DFT results

monoclinic Rh3Pt4Zn2 [C2/m, no. 12] by r2SCAN -> average Bader charge of Rh 0.04 e, average Bader charge of Pt -0.37 e, average Bader charge of Zn 0.68 e